Within LAK on r2SCAN geometries, an O atom (bonded to 3 Ga; 2.79 Å from the defect) at an O vacancy holding one H (charge -1; as H on metal; the missing O was bonded to 1 In and 3 Ga; nearest metals Ga at 1.7 Å, Ga at 1.9 Å, Ga at 2.2 Å, In at 2.5 Å and Ga at 3.4 Å) in non-crystalline In-Ga oxide of metal composition In:Ga = 1:2 (remark: such values missed their lab check; a learned potential made the glass; it may ionize in a larger cell; metals trap two of the electrons, and in HSE06 such forms are almost never as stable as charge +1) is found to have a quadrupole coupling C_Q of ¹⁷O of -4.79 MHz.
Within LAK on r2SCAN geometries, an O atom (bonded to 3 Ga; 3.59 Å from the defect) at an O vacancy holding one H (charge +1; as H on metal; the missing O was bonded to 1 In, 1 Ga and 1 Zn; nearest metals Ga at 2.1 Å, Zn at 2.1 Å, In at 2.7 Å, Ga at 2.7 Å and Zn at 3.1 Å) in amorphous In-Ga-Zn oxide (In:Ga:Zn = 1:4:1) (remark: such values missed their lab check; a learned potential made the glass) is found to have a quadrupole coupling C_Q of ¹⁷O of 4.27 MHz.
Within DFT-r2SCAN, an O atom (bonded to 2 In and 2 Zn; 2.47 Å from the defect) at interstitial H (charge -1; as H on metal; nearest metals In at 1.8 Å, Zn at 2.2 Å, Zn at 2.5 Å, In at 2.7 Å and In at 3.0 Å) in non-crystalline In-Zn oxide of metal composition In:Zn = 2:1 (remark: such values missed their lab check; a learned potential made the glass; usually not the lowest form at this charge; includes a lasting rearrangement of the glass) is found to have a quadrupole coupling C_Q of ¹⁷O of -1.88 MHz and a field-gradient asymmetry η of 0.64.
An O atom (bonded to 1 In and 2 Ga; 2.01 Å from the defect) at an O vacancy holding two H (charge 0; as two H on metals; the missing O was bonded to 3 Ga; nearest metals Ga at 1.6 Å, Ga at 2.1 Å, Ga at 2.4 Å, In at 3.3 Å and Ga at 3.4 Å) in amorphous In-Ga oxide (In:Ga = 1:1) was studied in HSE06 on r2SCAN geometries (remark: such values missed their lab check; a learned potential made the glass; includes a lasting rearrangement of the glass), where its quadrupole coupling C_Q of ¹⁷O equals 5.92 MHz.